First-principles data

compound	system	method	remark	dNN(Na–O) at q = +4 [Å]	magnitude of the Na displacement from its lattice site for defect charge +4 [Å]
α-gallia	substitutional Na impurity at the Ga site	DD-RSH-CAM	this charge state isn't settled	2.04	0.41